DFT results

Crystal  Theory  Adsorption energy of atomic oxygen at 1/4 monolayer coverage [eV]  E_ads(O) from 1/4 to 1/2 ML [eV]  Adsorption energy of oxygen on increasing the coverage from 1/2 to 1 ML [eV]
oxygen on Ni(111) at +4% strain  BEEF-vdW (VASP)  -2.32  -1.51  -0.243